Computed values

Calculations on the reaction [C4H9S]* + RuCpEt(CO)2 → [C4H9S]Ru(C5H5)Et(CO)* + CO (RuCpEt(CO)2 = dicarbonyl(cyclopentadienyl)(ethyl)ruthenium) at a full inhibitor layer of butanethiol (bound by BuSH → C4H9S* + ½ H2; 5.6 per nm²), less one molecule per cell, on bare TiN(100) (1.78 nm² cell, gas at 10 Pa) with transition-state theory on r²SCAN+rVV10 (remark: not checked against measurements; a higher saddle may lie on the way; from a constrained structure, not a true saddle; its electronic state is in doubt; other bonds change too; the reference layer relaxed to a lower form; with estimated vibrations) yield a log10 of the reverse rate constant in s⁻¹ (250 °C) of 2.7.
With transition-state theory on r²SCAN+rVV10, we obtain for the reaction Hf(NMe2)4 → C8H23HfN4* + H* (by C-H scission, on the surface's metal atoms; Hf(NMe2)4 = tetrakis(dimethylamido)hafnium) at a full inhibitor layer of aniline (bound by aniline → C6H6N* + ½ H2; 3.9 per nm²) on Mo(110), with half a layer of O in threefold hollows (2×1) (1.82 nm² cell, gas at 10 Pa) (remark: not checked against measurements; a product has no bond to the surface, and might desorb; the inhibitors move aside, over an unknown barrier; with estimated vibrations) a log10 of the reverse rate constant in s⁻¹ (250 °C) of 8.5.
With transition-state theory on rev-vdW-DF2//r²SCAN+rVV10, we obtain for the reaction MoO2Cl2 → MoO2Cl2 (which only trades Cl with the surface, and is left with no bond to it) on Cu(100) with 0.5 ML Cl in fourfold hollows, c(2×2) (surface cell area 1.01 nm², p = 10 Pa) (remark: this method missed its lab check on sticking probabilities; a higher saddle may lie on the way; a product has no bond to the surface, and might desorb; the saddle may be that of another motion) a log10 of the reverse rate constant in s⁻¹ (250 °C) of 5.0.
Calculations on the reaction Hf(NEtMe)4 → HfC12H32N4(H)* (in which the surface's O-H bond parts, with what it took from the surface in brackets; Hf(NEtMe)4 = tetrakis(ethylmethylamido)hafnium) at a full inhibitor layer of trimethoxy(propyl)silane (bound by Si(nPr)(OMe)3 + H* → SiC5H13O2* + CH4O; 2.5 per nm²), less one molecule per cell, on amorphous HfO₂ with 6.7 OH/nm² (surface cell area 1.19 nm², p = 10 Pa) with transition-state theory on r²SCAN+rVV10 (remark: not checked against measurements; one patch of a glass that a learned potential made; with estimated vibrations) yield a log10 of the reverse rate constant in s⁻¹ (250 °C) of 11.9.